Computed values

rutile TiO2 with 2 B for Ti and 1 O vacancy in 12 formula units, lowest arrangement found, stress-free, space group P1, the ideal rutile cell's axes a ≤ b, single domain at 0 K and fixed strain by LDA (remark: the same calculation in r2SCAN+rVV10 missed its lab check; the rutile cell is partly reconstructed; the rutile cell can't hold a distortion that may lower it; the cell is polar, so this may be a frozen ferroelectric's response; undoped rutile TiO2 comes out much too soft) => c-axis relative permittivity between −1 and +1 MV/cm 68.3, change in c-axis polarization from 0 to 1 MV/cm 5.96 μC/cm2, energy stored per unit volume in a 1 MV/cm field parallel to c 2.95 J/cm³
rutile polymorph of TiO₂, (101) film strained 50% of the way to the lattice of WO2, space group P1, the ideal rutile cell's axes, single domain at 0 K and fixed strain by LDA (remark: the same calculation in r2SCAN+rVV10 missed its lab check; undoped rutile TiO2 comes out much too soft) => ΔD/(ε_0 ΔE) normal to the film between E = ±1 MV/cm 337, change in out-of-plane polarization from 0 to 1 MV/cm, for the stiffer sign of the field 29.33 μC/cm2, energy-storage density W at 1 MV/cm normal to the film in the stiffer sense 11.84 J/cm³
TiO₂ in the rutile structure with Al on 2 of the Ti sites and 1 O site left vacant in 16 formula units, film orientation: (001), biaxial strain: +2%, space group: Cm, configuration: lowest in energy found, axes: ideal rutile with a ≤ b, conditions: single domain, 0 K, fixed strain by LDA (remark: the same calculation in r2SCAN+rVV10 missed its lab check; the rutile cell can't hold a distortion that may lower it; seems to include a switch that may be irreversible; the cell is polar, so this may be a frozen ferroelectric's response; undoped rutile TiO2 comes out much too soft) => ΔD/(ε_0 ΔE) normal to the film between E = ±1 MV/cm 248, change in out-of-plane polarization from 0 to 1 MV/cm, for the stiffer sign of the field 14.93 μC/cm2, energy-storage density W at 1 MV/cm normal to the film in the stiffer sense 5.57 J/cm³
a (110) superlattice of rutile TiO2 and ZrO2, 1 and 3 cation planes in turn, stress-free, space group Pm, the ideal rutile cell's axes a ≤ b, single domain at 0 K and fixed strain by LDA (remark: the same calculation in r2SCAN+rVV10 missed its lab check; the cell is polar, so this may be a frozen ferroelectric's response; undoped rutile TiO2 comes out much too soft) => secant permittivity along the layer normal between ±1 MV/cm 39.0, change in cross-plane polarization from 0 to 1 MV/cm 3.36 μC/cm2, stored energy density ∫E dP from 0 to 1 MV/cm normal to the layers 1.66 J/cm³
anatase TiO₂ co-doped with 4 Ga and 4 Ta on Ti sites per 8 formula units, space group P2/c, lowest-energy configuration sampled, fully relaxed at zero pressure, a ≤ b in the parent anatase frame, single domain, strain held fixed, 0 K by PBEsol (remark: the same calculation in r2SCAN+rVV10 missed its lab check) => dielectric constant along b between fields of ±1 MV/cm 15.5, induced polarisation along the b axis at 1 MV/cm 1.28 μC/cm2, ESD at 1 MV/cm along b 0.64 J/cm³
perovskite cell of 8 SrTiO₃ units with 4 of its strontium atoms replaced by barium, one quasi-random cell, (001) film at -2% biaxial strain, space group P42mc, pseudocubic axes a ≤ b, single domain at 0 K and fixed strain by LDA (remark: the same calculation in r2SCAN+rVV10 missed its lab check; for one orientation of the dopants; the cell is polar, so this may be a frozen ferroelectric's response; omits the quantum motion that keeps real SrTiO3 non-polar) => ΔD/(ε_0 ΔE) normal to the film between E = ±1 MV/cm 35.5, change in out-of-plane polarization from 0 to 1 MV/cm, for the stiffer sign of the field 2.87 μC/cm2, energy-storage density W at 1 MV/cm normal to the film in the stiffer sense 1.41 J/cm³
TiO₂ in the rutile structure with V on 1 of the Ti sites and N on 1 of the O sites in 8 formula units, T = 0 K, single domain, strain fixed at the zero-stress geometry, most favorable configuration found, SG Cm, ideal rutile cell axes, a ≤ b by LDA (remark: the same calculation in r2SCAN+rVV10 missed its lab check; the cell is polar, so this may be a frozen ferroelectric's response; undoped rutile TiO2 comes out much too soft) => c-axis relative permittivity between −1 and +1 MV/cm 182, field-induced polarization at 1 MV/cm along c (stiffer field polarity) 14.16 μC/cm2, W_st at 1 MV/cm (along c, stiffer sense) 6.63 J/cm³, induced polarization at 1 MV/cm in the softer direction along the c axis 17.91 μC/cm2, electrostatic energy density stored under a field of 1 MV/cm applied in the softer sense of the c axis 9.03 J/cm³
perovskite CaTiO3 with 2 Zr for Ti in 8 formula units, one quasi-random cell, stress-free, space group P21, pseudocubic axes a ≤ b ≤ c, single domain at 0 K and fixed strain by LDA (remark: the same calculation in r2SCAN+rVV10 missed its lab check; functionals give different space groups; r2SCAN+rVV10 overestimates undoped CaTiO3's permittivity) => differential permittivity along a averaged over fields from −1 to +1 MV/cm 110, dielectric polarisation induced along a by a 1 MV cm⁻¹ field 9.66 μC/cm2, a-axis stored energy density U at 1 MV/cm 3.75 J/cm³
rutile TiO2 with 2 V for Ti and 2 N for O in 8 formula units, lowest arrangement found, stress-free, space group P1, the ideal rutile cell's axes a ≤ b, single domain at 0 K and fixed strain by r2SCAN+rVV10 with PBEsol's Born charges and ε∞ (remark: this method missed its lab check; the cell is polar, so this may be a frozen ferroelectric's response; undoped rutile TiO2 comes out much too soft) => c-axis relative permittivity between −1 and +1 MV/cm 113, field-induced polarization at 1 MV/cm along c (stiffer field polarity) 7.91 μC/cm2, W_st at 1 MV/cm (along c, stiffer sense) 3.76 J/cm³, induced polarization at 1 MV/cm in the softer direction along the c axis 11.87 μC/cm2, electrostatic energy density stored under a field of 1 MV/cm applied in the softer sense of the c axis 6.41 J/cm³
anatase TiO2 with 1 Al for Ti and 1 interstitial H in 8 formula units, lowest arrangement found, stress-free, space group P1, the ideal anatase cell's axes a ≤ b, single domain at 0 K and fixed strain by LDA (remark: the same calculation in r2SCAN+rVV10 missed its lab check) => dielectric constant along b between fields of ±1 MV/cm 44.2, induced polarization along b at 1 MV/cm (stiffer sense) 3.82 μC/cm2, stored energy density at 1 MV/cm along the b axis for the stiffer field polarity 1.89 J/cm³, electric-field-induced polarisation under 1 MV/cm in the more polarisable sense of the b axis 3.84 μC/cm2, stored energy density U under an electric field of 1 MV/cm in the more polarizable sense along b 1.91 J/cm³
anatase TiO2 with 1 Ba for Ti and 1 O vacancy in 8 formula units, lowest arrangement found, stress-free, space group Cm, the ideal anatase cell's axes a ≤ b, single domain at 0 K and fixed strain by LDA (remark: the same calculation in r2SCAN+rVV10 missed its lab check; the anatase cell is probably only metastable; the anatase cell is partly reconstructed; functionals give different space groups; the cell is polar, so this may be a frozen ferroelectric's response) => differential permittivity along a averaged over fields from −1 to +1 MV/cm 54.7, dielectric polarisation induced along a by a 1 MV cm⁻¹ field 4.75 μC/cm2, a-axis stored energy density U at 1 MV/cm 2.23 J/cm³
(110)-oriented SrTiO₃/BaZrO₃ perovskite superlattice, 3 and 1 cation planes in turn, stress-free, space group Pmc21, pseudocubic axes a ≤ b, single domain at 0 K and fixed strain by r2SCAN+rVV10 with PBEsol's Born charges and ε∞ (remark: this method missed its lab check; the cell is polar, so this may be a frozen ferroelectric's response; omits the quantum motion that keeps real SrTiO3 non-polar) => secant permittivity along the layer normal between ±1 MV/cm 91.6, change in cross-plane polarization from 0 to 1 MV/cm 8.02 μC/cm2, stored energy density ∫E dP from 0 to 1 MV/cm normal to the layers 3.95 J/cm³
anatase TiO2 with 3 Sc for Ti and 1 interstitial Sc in 12 formula units, lowest arrangement found, stress-free, space group P1, the ideal anatase cell's axes a ≤ b, single domain at 0 K and fixed strain by LDA (remark: the same calculation in r2SCAN+rVV10 missed its lab check; the cell is polar, so this may be a frozen ferroelectric's response) => dielectric constant along b between fields of ±1 MV/cm 80.2, induced polarization along b at 1 MV/cm (stiffer sense) 6.39 μC/cm2, stored energy density at 1 MV/cm along the b axis for the stiffer field polarity 2.49 J/cm³, electric-field-induced polarisation under 1 MV/cm in the more polarisable sense of the b axis 7.64 μC/cm2, stored energy density U under an electric field of 1 MV/cm in the more polarizable sense along b 2.62 J/cm³
anatase TiO₂ co-doped with 2 Sb on Ti and 2 N on O sites per 8 formula units, lowest arrangement found, stress-free, space group Pm, the ideal anatase cell's axes a ≤ b, single domain at 0 K and fixed strain by PBEsol (remark: the same calculation in r2SCAN+rVV10 missed its lab check; functionals disagree on whether it's polar; the cell is polar, so this may be a frozen ferroelectric's response) => dielectric constant along b between fields of ±1 MV/cm 81.9, induced polarization along b at 1 MV/cm (stiffer sense) 6.38 μC/cm2, stored energy density at 1 MV/cm along the b axis for the stiffer field polarity 2.34 J/cm³, electric-field-induced polarisation under 1 MV/cm in the more polarisable sense of the b axis 7.95 μC/cm2, stored energy density U under an electric field of 1 MV/cm in the more polarizable sense along b 2.45 J/cm³
layered perovskite Sr₃Ti₂O₇ (Ruddlesden-Popper) with 1 K in place of Sr and 1 Ta in place of Ti for every 2 formula units, lowest arrangement found, stress-free, space group Amm2, the ideal Ruddlesden-Popper cell's axes a ≤ b, single domain at 0 K and fixed strain by r2SCAN+rVV10 with PBEsol's Born charges and ε∞ (remark: this method missed its lab check; the cell is polar, so this may be a frozen ferroelectric's response) => dielectric constant along b between fields of ±1 MV/cm 100, induced polarisation along the b axis at 1 MV/cm 8.77 μC/cm2, ESD at 1 MV/cm along b 3.97 J/cm³
anatase TiO2 with 1 Ca for Ti and 2 interstitial H in 16 formula units, lowest arrangement found, stress-free, space group C2, the ideal anatase cell's axes a ≤ b, single domain at 0 K and fixed strain by PBEsol (remark: the same calculation in r2SCAN+rVV10 missed its lab check) => dielectric constant along b between fields of ±1 MV/cm 53.5, induced polarization along b at 1 MV/cm (stiffer sense) 4.60 μC/cm2, stored energy density at 1 MV/cm along the b axis for the stiffer field polarity 2.29 J/cm³, electric-field-induced polarisation under 1 MV/cm in the more polarisable sense of the b axis 4.69 μC/cm2, stored energy density U under an electric field of 1 MV/cm in the more polarizable sense along b 2.34 J/cm³
perovskite-structured GdAlO₃, fully relaxed Pnma, axes a_pc ≤ b_pc ≤ c_pc, single-domain response at 0 K and constant strain by r2SCAN+rVV10 with PBEsol's Born charges and ε∞ (remark: not checked against measurements) => c-axis relative permittivity between −1 and +1 MV/cm 18.0, change in c-axis polarization from 0 to 1 MV/cm 1.50 μC/cm2, energy stored per unit volume in a 1 MV/cm field parallel to c 0.75 J/cm³
perovskite CaZrO3, (001) film at +1% biaxial strain, space group P21/m, pseudocubic axes a ≤ b, single domain at 0 K and fixed strain by LDA (remark: not checked against measurements) => ΔD/(ε_0 ΔE) normal to the film between E = ±1 MV/cm 27.0, through-thickness polarization induced by a 1 MV/cm field 2.30 μC/cm2, volumetric energy storage density (ESD) at 1 MV/cm applied across the film thickness 1.13 J/cm³
perovskite-structured KNbO₃, (001) film at +2% biaxial strain, space group Amm2, pseudocubic axes a ≤ b, single domain at 0 K and fixed strain by PBEsol (remark: the same calculation in r2SCAN+rVV10 missed its lab check; the cell is polar, so this may be a frozen ferroelectric's response) => ΔD/(ε_0 ΔE) normal to the film between E = ±1 MV/cm 92.4, through-thickness polarization induced by a 1 MV/cm field 8.09 μC/cm2, volumetric energy storage density (ESD) at 1 MV/cm applied across the film thickness 3.84 J/cm³
rutile TiO2, (110) film clamped to the lattice of SnO2, space group Ima2, the ideal rutile cell's axes a ≤ b, single domain at 0 K and fixed strain by r2SCAN+rVV10 with PBEsol's Born charges and ε∞ (remark: this method missed its lab check; the cell is polar, so this may be a frozen ferroelectric's response; undoped rutile TiO2 comes out much too soft) => ΔD/(ε_0 ΔE) normal to the film between E = ±1 MV/cm 43.8, through-thickness polarization induced by a 1 MV/cm field 3.79 μC/cm2, volumetric energy storage density (ESD) at 1 MV/cm applied across the film thickness 1.89 J/cm³
lead-doped TiO₂ anatase with interstitial hydrogen (1 Pb in place of Ti and 2 H_int in 8 formula units), most stable of the configurations tested, unstressed P2 structure, axes as in ideal anatase with a ≤ b, single-domain constant-strain values at 0 K by r2SCAN+rVV10 with PBEsol's Born charges and ε∞ (remark: this method missed its lab check) => dielectric constant along b between fields of ±1 MV/cm 35.8, induced polarization along b at 1 MV/cm (stiffer sense) 3.07 μC/cm2, stored energy density at 1 MV/cm along the b axis for the stiffer field polarity 1.53 J/cm³, electric-field-induced polarisation under 1 MV/cm in the more polarisable sense of the b axis 3.10 μC/cm2, stored energy density U under an electric field of 1 MV/cm in the more polarizable sense along b 1.54 J/cm³
TiO₂:Hf (rutile, 1 Hf_Ti in 8 f.u.), coherent (110) epilayer on SnO₂, Cm symmetry, axes referred to the ideal rutile cell, a ≤ b, monodomain, constant-strain response at 0 K by LDA (remark: the same calculation in r2SCAN+rVV10 missed its lab check; functionals give different space groups; for one orientation of the dopants; the cell is polar, so this may be a frozen ferroelectric's response; undoped rutile TiO2 comes out much too soft) => ΔD/(ε_0 ΔE) normal to the film between E = ±1 MV/cm 73.2, through-thickness polarization induced by a 1 MV/cm field 6.39 μC/cm2, volumetric energy storage density (ESD) at 1 MV/cm applied across the film thickness 2.97 J/cm³
perovskite-structured BaZrO₃, (110) film at -2% biaxial strain, space group Imma, pseudocubic axes a ≤ b, single domain at 0 K and fixed strain by PBEsol (remark: not checked against measurements) => ΔD/(ε_0 ΔE) normal to the film between E = ±1 MV/cm 46.0, through-thickness polarization induced by a 1 MV/cm field 3.98 μC/cm2, volumetric energy storage density (ESD) at 1 MV/cm applied across the film thickness 1.98 J/cm³
TiO₂:Ge (rutile, 1 Ge_Ti in 8 f.u.), (110) film clamped to the lattice of SnO2, space group P1, the ideal rutile cell's axes a ≤ b, single domain at 0 K and fixed strain by PBEsol (remark: the same calculation in r2SCAN+rVV10 missed its lab check; for one orientation of the dopants; the cell is polar, so this may be a frozen ferroelectric's response; undoped rutile TiO2 comes out much too soft) => ΔD/(ε_0 ΔE) normal to the film between E = ±1 MV/cm 64.0, change in out-of-plane polarization from 0 to 1 MV/cm, for the stiffer sign of the field 4.92 μC/cm2, energy-storage density W at 1 MV/cm normal to the film in the stiffer sense 2.39 J/cm³
superlattice of alternating (110) layers of rock-salt SrO and BaO, 2 and 2 cation planes in turn, stress-free, space group Pmmn, pseudocubic axes a ≤ b, single domain at 0 K and fixed strain by PBEsol (remark: not checked against measurements) => secant permittivity along the layer normal between ±1 MV/cm 35.2, change in cross-plane polarization from 0 to 1 MV/cm 3.03 μC/cm2, stored energy density ∫E dP from 0 to 1 MV/cm normal to the layers 1.51 J/cm³
anatase TiO₂ co-doped with 1 In on Ti and 1 F on O sites per 8 formula units, lowest arrangement found, stress-free, space group Cmm2, the ideal anatase cell's axes a ≤ b, single domain at 0 K and fixed strain by r2SCAN+rVV10 with PBEsol's Born charges and ε∞ (remark: this method missed its lab check) => dielectric constant along b between fields of ±1 MV/cm 71.4, induced polarisation along the b axis at 1 MV/cm 6.24 μC/cm2, ESD at 1 MV/cm along b 3.03 J/cm³
rutile polymorph of TiO₂, (110) film strained 50% of the way to the lattice of RhO2, space group Cmm2, the ideal rutile cell's axes a ≤ b, single domain at 0 K and fixed strain by LDA (remark: the same calculation in r2SCAN+rVV10 missed its lab check; functionals disagree on how polar it is; the cell is polar, so this may be a frozen ferroelectric's response; its symmetry isn't settled; undoped rutile TiO2 comes out much too soft) => ΔD/(ε_0 ΔE) normal to the film between E = ±1 MV/cm 237, through-thickness polarization induced by a 1 MV/cm field 20.89 μC/cm2, volumetric energy storage density (ESD) at 1 MV/cm applied across the film thickness 7.87 J/cm³
perovskite-structured NaNbO₃, sp. gr. R3c, zero-stress lattice held fixed, one domain at 0 K, pseudocubic a, b, c from shortest to longest by LDA (remark: the same calculation in r2SCAN+rVV10 missed its lab check; functionals give different space groups; the cell is polar, so this may be a frozen ferroelectric's response) => differential permittivity along a averaged over fields from −1 to +1 MV/cm 53.5, induced polarization along the a axis at 1 MV/cm for the stiffer field polarity 3.88 μC/cm2, energy-storage density W at E = 1 MV/cm (E ∥ a, stiffer sense) 1.83 J/cm³, induced dipole moment per unit volume along a at 1 MV/cm (softer bias polarity) 5.42 μC/cm2, energy storage density at 1 MV/cm along the a axis, in the softer sense 2.89 J/cm³
Ca-substituted rocksalt MgO (1 Ca_Mg per 16-f.u. cell), stress-free, space group Im-3m, pseudocubic axes a ≤ b ≤ c, single domain at 0 K and fixed strain by LDA (remark: not checked against measurements; r2SCAN+rVV10 misses the rise in permittivity seen in real (Be,Mg)O films) => c-axis relative permittivity between −1 and +1 MV/cm 10.3, change in c-axis polarization from 0 to 1 MV/cm 0.83 μC/cm2, energy stored per unit volume in a 1 MV/cm field parallel to c 0.41 J/cm³
indium-doped TiO₂ anatase with interstitial lithium (2 In in place of Ti and 2 Li_int in 8 formula units), most stable of the configurations tested, unstressed P1 structure, axes as in ideal anatase with a ≤ b, single-domain constant-strain values at 0 K by PBEsol (remark: the same calculation in r2SCAN+rVV10 missed its lab check) => differential permittivity along a averaged over fields from −1 to +1 MV/cm 38.5, induced polarization along the a axis at 1 MV/cm for the stiffer field polarity 3.28 μC/cm2, energy-storage density W at E = 1 MV/cm (E ∥ a, stiffer sense) 1.61 J/cm³, induced dipole moment per unit volume along a at 1 MV/cm (softer bias polarity) 3.36 μC/cm2, energy storage density at 1 MV/cm along the a axis, in the softer sense 1.66 J/cm³
rutile TiO2, (001) film at -2% biaxial strain, space group P42/mnm, the ideal rutile cell's axes a ≤ b, single domain at 0 K and fixed strain by r2SCAN+rVV10 with PBEsol's Born charges and ε∞ (remark: this method missed its lab check; undoped rutile TiO2 comes out much too soft) => ΔD/(ε_0 ΔE) normal to the film between E = ±1 MV/cm 232, through-thickness polarization induced by a 1 MV/cm field 20.42 μC/cm2, volumetric energy storage density (ESD) at 1 MV/cm applied across the film thickness 9.50 J/cm³
Ruddlesden-Popper phase Ba₂HfO₄, single-domain (001) film, -2% epitaxial strain, I4/mmm phase, parent Ruddlesden-Popper axes a ≤ b, T = 0 K, fixed strain by PBEsol (remark: not checked against measurements) => ΔD/(ε_0 ΔE) normal to the film between E = ±1 MV/cm 22.6, through-thickness polarization induced by a 1 MV/cm field 1.91 μC/cm2, volumetric energy storage density (ESD) at 1 MV/cm applied across the film thickness 0.97 J/cm³